First-principles data

Crystal  Case  Method  Remark  Isotropic hyperfine coupling constant of ¹⁷⁷Hf [MHz]  ¹⁷⁷Hf anisotropic hyperfine parameter b (A∥ = a + 2b) [MHz]
monoclinic hafnium(IV) oxide  tungsten-aluminum pair (W<sub>Hf</sub>–Al<sub>Hf</sub>), charge -2, spin 3/2, about C1 symmetry, nucleus: Hf with 7 O at 1.99 to 2.29 Å, 3.83 Å from the atom with the most spin  PBEsol on HSE06 geometries  hardly checked against measurements for such a metal; the isotropic part lacks core polarization  6.92  -0.53